Calculated properties

Q: What does r²SCAN give for V_O with 2 added H near the a-HfO2/a-SiO2 interface (5.5 Å into the amorphous HfO2 from interface 1) (remark: one site in one model; a lower structure may be missing; not checked against measurements)?
A: The dissociation energy into 2 separate interstitial H atoms 3.8 Å into amorphous HfO2 (positive if bound), Fermi level at midgap in amorphous HfO2 is 0.00 eV.